Simulation summary

| compound | space group | system | method | remark | result |
|---|---|---|---|---|---|
| monoclinic fergusonite lutetium orthoniobate | - | nickel at the niobium position (Ni_Nb) | r²SCAN with HSE06 band edges | further charges may be stable | transition level above valence band (-1/-2) 1.83 eV; transition level below conduction band (-1/-2) 3.40 eV; transition level above valence band (-2/-3) 3.20 eV; transition level below conduction band (-2/-3) 2.03 eV |
| Ca5(BO3)3F | Cm | Li on Ca's site, site 4b at 0.23 0.18 0.64 | r²SCAN with HSE06 band edges | further charges may be stable | transition level above valence band (0/-1) 1.72 eV; transition level below conduction band (0/-1) 4.33 eV |
| alpha-Al2O3 | R-3c | interstitial Al | r²SCAN with HSE06 band edges | further charges may be stable | transition level above valence band (+3/+1) 6.71 eV; transition level below conduction band (+3/+1) 1.39 eV |
| zincblende GeSi | F-43m | beryllium at the germanium position (Be_Ge) | r²SCAN with HSE06 band edges | further charges may be stable | transition level above valence band (0/-1) 0.03 eV; transition level below conduction band (0/-1) 1.07 eV; transition level above valence band (-1/-2) 0.13 eV; transition level below conduction band (-1/-2) 0.97 eV |
| AlSiO3 | P-31m | nitrogen at the oxygen position (N_O) | r²SCAN with HSE06 band edges | - | transition level above valence band (0/-1) 2.27 eV; transition level below conduction band (0/-1) 4.55 eV |
| calcite-type scandium orthoborate | R-3c | interstitial hydrogen atom (H_i) | DD-RSH-CAM | - | transition level above valence band (+1/-1) 5.62 eV; transition level below conduction band (+1/-1) 2.76 eV |
| gallium(III) antimonide | - | tellurium–vacancy defect pair (Te_Sb–v_Sb) | HSE06 hybrid DFT | Te_Sb–v_Sb(0) can rearrange into a lower defect; the host may rearrange around Te_Sb–v_Sb(0); Te_Sb–v_Sb can rearrange into a lower defect | transition level above valence band (0/-2) 0.73 eV; transition level below conduction band (0/-2) 0.03 eV |
| Ti3O3N2 | Cm | aluminum at the titanium position (Al_Ti), site 2a at 0 0 0 | DD-RSH-CAM | further charges may be stable | transition level above valence band (0/-1) 1.02 eV; transition level below conduction band (0/-1) 2.45 eV |
| PrHo3S6 | P21/m | missing holmium atom (v_Ho), site 2e at 0.44 0.25 0.33 | r²SCAN with HSE06 band edges | further charges may be stable; 4f levels left out | transition level above valence band (+2/+1) 0.03 eV; transition level below conduction band (+2/+1) 1.77 eV; transition level above valence band (+1/-1) 0.75 eV; transition level below conduction band (+1/-1) 1.04 eV; transition level above valence band (-1/-3) 1.03 eV; transition level below conduction band (-1/-3) 0.76 eV |
| high-pressure clinoenstatite (magnesium metasilicate) | - | phosphorus at the silicon position (P_Si) | HSE06 hybrid DFT | - | transition level above valence band (+1/-1) 4.91 eV; transition level below conduction band (+1/-1) 1.73 eV |
| Sc(TeO3)F | Pnna | missing fluorine atom (v_F) | HSE06 hybrid DFT | further charges may be stable | transition level above valence band (+1/-1) 3.43 eV; transition level below conduction band (+1/-1) 1.16 eV |
| CaSc2S4 | Pnma | cobalt at the scandium position (Co_Sc), site 4c at 0.09 0.25 0.9 | r²SCAN with HSE06 band edges | - | transition level above valence band (+1/0) 0.18 eV; transition level below conduction band (+1/0) 2.08 eV; transition level above valence band (0/-1) 1.05 eV; transition level below conduction band (0/-1) 1.21 eV; transition level above valence band (-1/-2) 2.13 eV; transition level below conduction band (-1/-2) 0.13 eV |
| half-Heusler yttrium palladium bismuthide | - | interstitial hydrogen atom (H_i) | HSE06 hybrid DFT | - | transition level above valence band (0/-1) 0.00 eV; transition level below conduction band (0/-1) 0.30 eV |
| Cu2MgSiTe4 | I-42m | copper-on-magnesium antisite (Cu_Mg) | r²SCAN+rVV10 with HSE06 band edges | - | transition level above valence band (0/-1) 0.07 eV; transition level below conduction band (0/-1) 1.49 eV |
| Sr3Al2As4 | C2/c | Se on As's site, site 8f at 0.16 0.08 0.57 | HSE06 hybrid DFT | - | transition level above valence band (+1/0) 1.74 eV; transition level below conduction band (+1/0) 0.04 eV |
| Mg2P2Se6 | R-3 | fluorine at the selenium position (F_Se) | HSE06 hybrid DFT | - | transition level above valence band (+1/0) 0.83 eV; transition level below conduction band (+1/0) 2.17 eV; transition level above valence band (0/-1) 0.83 eV; transition level below conduction band (0/-1) 2.17 eV |